When Co$_{2}$NiPdN (P4/mmm, tetragonal) is calculated with DFT (r2SCAN), the interband imaginary permittivity ε″ at 0.5 eV is 55, the interband imaginary permittivity ε″ at 0.75 eV is 37, the interband imaginary permittivity ε″ at 1 eV is 32, the interband imaginary permittivity ε″ at 1.25 eV is 31, the interband imaginary permittivity ε″ at 1.5 eV is 28 and the interband imaginary permittivity ε″ at 2 eV is 21.